formula  symmetry  theory  result
YNiAl$_2$  Pnma  r2SCAN  nearest neighbours (Ni–Al) 2.42 Å; nearest neighbours (Y–Ni) 2.84 Å
Sc2AlGe2  Immm  r2SCAN  nearest neighbours (Ge–Ge) 2.50 Å; nearest neighbours (Al–Ge) 2.57 Å; nearest neighbours (Sc–Ge) 2.86 Å
ordered CaGa$_{0.5}$Al$_{3.5}$  P4mm  r2SCAN  nearest neighbours (Ga–Al) 2.48 Å; nearest neighbours (Al–Al) 2.55 Å; nearest neighbours (Ca–Ga) 3.29 Å; nearest neighbours (Ca–Al) 3.30 Å
β-silver iodate  -  r²SCAN+rVV10  nearest neighbours (I–O) 1.83 Å; nearest neighbours (Ag–O) 2.34 Å
KCeSiSe4  P21  r²SCAN+rVV10  nearest neighbours (Si–Se) 2.25 Å; nearest neighbours (Ce–Se) 2.99 Å; nearest neighbours (K–Se) 3.34 Å
RbCaRu$_2$O$_8$  P$\bar{3}$m1  r2SCAN  nearest neighbours (Ru–O) 1.72 Å; nearest neighbours (Ca–O) 2.31 Å; nearest neighbours (Rb–O) 3.00 Å
Zr$_2$NbMn$_9$  R$\bar{3}$m  r2SCAN  nearest neighbours (Mn–Mn) 2.50 Å; nearest neighbours (Zr–Mn) 2.90 Å; nearest neighbours (Nb–Mn) 2.98 Å
C$_6$H$_{14}$CuN$_2$O$_6$  P2$_1$  r²SCAN+rVV10  nearest neighbours (H–O) 0.98 Å; nearest neighbours (N–H) 1.02 Å; nearest neighbours (H–C) 1.09 Å; nearest neighbours (C–O) 1.26 Å; nearest neighbours (N–C) 1.31 Å; nearest neighbours (N–Cu) 1.89 Å
Na$_2$TlSbBr$_6$  R3  r²SCAN+rVV10  nearest neighbours (Sb–Br) 2.78 Å; nearest neighbours (Na–Br) 2.89 Å; nearest neighbours (Tl–Br) 3.22 Å
C20H32Ag2N6O6P2  P-1  r²SCAN+rVV10  nearest neighbours (Ag–O) 2.29 Å
Y$_4$CoGa  C2/c  r2SCAN  nearest neighbours (Y–Co) 2.80 Å; nearest neighbours (Y–Ga) 3.07 Å
HfPdAl  Pnma  r2SCAN  nearest neighbours (Pd–Al) 2.52 Å; nearest neighbours (Hf–Pd) 2.73 Å
Sr$_2$Au$_3$Sn$_5$  Ibam  r2SCAN  nearest neighbours (Au–Sn) 2.66 Å; nearest neighbours (Sr–Sn) 3.45 Å
YFeIrSi$_2$  I$\bar{4}$m2  r2SCAN  nearest neighbours (Fe–Si) 2.34 Å; nearest neighbours (Ir–Si) 2.34 Å; nearest neighbours (Y–Si) 3.10 Å
Ba8IrAu3  C222  r2SCAN  nearest neighbours (Ba–Ir) 3.03 Å; nearest neighbours (Ba–Au) 3.26 Å
ZrCoIn  Pmma  r2SCAN  nearest neighbours (Co–Co) 2.62 Å; nearest neighbours (Co–In) 2.63 Å; nearest neighbours (Zr–Co) 2.68 Å